| crystal | space group | system | functional | remark | result | expt. |
|---|---|---|---|---|---|---|
| HfTi2O | Cmmm | (100) surface, 6.9 Å film | GGA-PBEsol | - | surface energy γ 2.08 J/m² | - |
| Hf₂Ta₅NbC₈ | R3m | - | PET-MAD-S 1.6 (machine-learned potential) | - | bulk modulus B 250 GPa | - |
| Lu₄SiCCl₄ | P2/m | - | rev-vdW-DF2 | - | formation energy -1.59 eV atom⁻¹ | - |
| La3YRu4Pb4Si4 | Cm | - | HSE | - | formation energy -0.78 eV atom⁻¹ | - |
| Ca₄TiN₄ | P1̄ | point defect Ta_{Ti}, 1 in 4 | HSE | doubtful: the moment doesn't fit the electron count, so bands are partly filled on this k-mesh | calculated maximum gap around the Fermi energy 2.021 eV; calculated electronic gap between occupied and empty levels 0.000 eV; total spin magnetic moment of the cell 0.750 μB; highest spin magnetic moment among all atomic sites 0.021 μB | - |
| SrSnO₃ | Imma | point defect Si_{O} (3-fold site), 1 in 18 | MACE-MPA-0 (machine-learned potential) | - | substitutional energy 7.34 eV | - |
| Zr5NbC5 | C2/m | Hf substituting for Zr (site 1 of 3), 1 in 15 | vdW-DF2 | - | near-Fermi-level density of states (DOS, window half-width ≈ 0.4 eV) 0.346 states/eV per atom | - |
| CaPdGa₂Ge(100) surface | I4mm | 8.2 Å film | LDA | - | vacuum work function 3.89 eV | - |
| BaPd₆Ge₄ | P6̄m2 | point defect Sn_{Ge} (9-fold site), 1 in 12 | HSE | - | near-Fermi-level density of states (DOS, window half-width ≈ 0.4 eV) 0.345 states/eV per atom | - |
| hexagonal perovskite BaNiO₃ | - | point defect Ta_{Ni}, 1 in 6 | r²SCAN | - | total spin magnetic moment of the cell 1 μB; highest spin magnetic moment among all atomic sites 0.472 μB | - |
| L12 Ni₃Al(311) surface | - | 6.4 Å film | r²SCAN | doubtful: it includes the strain energy of another functional's geometry | surface energy γ 2.56 J/m² | - |
| MgGeP₂ | I4̄2d | point defect Ga_{Ge}, 1 in 10 | mTASK | - | calculated maximum gap around the Fermi energy 2.505 eV; calculated electronic gap between occupied and empty levels 0.000 eV | undoped MgGeP2 (sphalerite, F-43m): band gap 2.0 eV |